Simulation summary

CaBiSbO4 (C2/m, #12), 2/2 superlattice by PBEsol => average distance from Bi to its 3 nearest neighbors 2.203 Å, average distance from Sb to its 3 nearest neighbors 2.083 Å